r²SCAN predicts that hexagonal AlPd2Y (space group P6_3/mmc) has a phonon-limited resistivity at 300 K along the most conductive direction (r2SCAN) of 14.33 micro-ohm cm. r²SCAN predicts that HfCu2P2 (space group P-3m1) has a phonon-limited resistivity at 300 K along the most conductive direction (r2SCAN) of 19.15 micro-ohm cm, a resistivity ratio of the least conductive to the most conductive direction at the r2SCAN level of 1.55, a Ziman resistivity ρe-ph at T = 77 K (r²SCAN) of 3.53 micro-ohm cm, a phonon-limited temperature coefficient of resistivity α (r2SCAN, 300 K) of 0.38 % per K, a Drude relaxation time at 300 K (r2SCAN) of 29.3 fs and an intraband plasma energy at the r2SCAN level of 2.58 eV. r²SCAN gives cubic RhCaH3 (space group Pm-3m) a phonon-limited resistivity at 300 K along the most conductive direction (r2SCAN) of 1.93 micro-ohm cm, a resistivity ratio of the least conductive to the most conductive direction at the r2SCAN level of 1, a phonon contribution to the electrical resistivity at 77 K (Ziman formula) of 0.14 micro-ohm cm, a phonon-limited temperature coefficient of resistivity α (r2SCAN, 300 K) of 0.72 % per K, a Drude relaxation time at 300 K (r2SCAN) of 66.2 fs and an intraband plasma energy at the r2SCAN level of 6.19 eV. r²SCAN predicts that tetragonal ZrScP2 (space group P4/mmm) has a phonon-limited resistivity at 300 K along the most conductive direction (r2SCAN) of 15.73 micro-ohm cm, a resistivity ratio of the least conductive to the most conductive direction at the r2SCAN level of 1.31, a Ziman resistivity ρe-ph at T = 77 K (r²SCAN) of 2.38 micro-ohm cm, a phonon-limited temperature coefficient of resistivity α (r2SCAN, 300 K) of 0.381 % per K, a Drude relaxation time at 300 K (r2SCAN) of 9.2 fs and an intraband plasma energy at the r2SCAN level of 5.33 eV. r²SCAN gives hexagonal Ti2Mg3B10 (space group P6/mmm) a phonon-limited resistivity at 300 K along the most conductive direction (r2SCAN) of 6.34 micro-ohm cm, a resistivity ratio of the least conductive to the most conductive direction at the r2SCAN level of 4.84, a Ziman resistivity ρe-ph at T = 77 K (r²SCAN) of 0.12 micro-ohm cm, a phonon-limited (1/ρ)(dρ/dT) at T = 300 K of 0.64 % per K, a Drude relaxation time at 300 K (r2SCAN) of 26.9 fs and an intraband plasma energy at the r2SCAN level of 4.60 eV. r²SCAN predicts that hexagonal MoZr6Sb2 (space group P-62m) has a phonon-limited resistivity at 300 K along the most conductive direction (r2SCAN) of 77.89 micro-ohm cm, a resistivity ratio of the least conductive to the most conductive direction at the r2SCAN level of 2.87, a Ziman resistivity ρe-ph at T = 77 K (r²SCAN) of 24.82 micro-ohm cm, a phonon-limited temperature coefficient of resistivity α (r2SCAN, 300 K) of 0.352 % per K, a Drude relaxation time at 300 K (r2SCAN) of 5.9 fs and an intraband plasma energy at the r2SCAN level of 2.46 eV. r²SCAN predicts that Li2PdAu (space group Fm-3m) has a phonon-limited resistivity at 300 K along the most conductive direction (r2SCAN) of 4.15 micro-ohm cm, a resistivity ratio of the least conductive to the most conductive direction at the r2SCAN level of 1, a Ziman resistivity ρe-ph at T = 77 K (r²SCAN) of 0.80 micro-ohm cm, a phonon-limited temperature coefficient of resistivity α (r2SCAN, 300 K) of 0.37 % per K, a Drude scattering time τ at 300 K of 20.7 fs and an intraband plasma energy at the r2SCAN level of 7.55 eV. r²SCAN gives hexagonal ScLiB2C2 (space group P-6m2) a phonon-limited resistivity at 300 K along the most conductive direction (r2SCAN) of 9.52 micro-ohm cm, a resistivity ratio of the least conductive to the most conductive direction at the r2SCAN level of 2.26, a Ziman resistivity ρe-ph at T = 77 K (r²SCAN) of 0.23 micro-ohm cm, a phonon-limited (1/ρ)(dρ/dT) at T = 300 K of 0.58 % per K, a Drude relaxation time at 300 K (r2SCAN) of 21.1 fs and an intraband plasma energy at the r2SCAN level of 4.45 eV.